First-principles data

r²SCAN+rVV10+SOC run on OsAsSe (P2_1/c, #14) finished: theoretical direct band gap = 1.325 eV
DFT-HSE06 run on ordered SnS0.25Se0.25Te0.5 (R3m, #160), +2.4% biaxial strain parallel to (11-20) (remark: doubtful: the cells may differ in a second way, such as a distortion that only some of them made, so their differences needn't come from the stated change) finished: theoretical direct band gap = 0.473 eV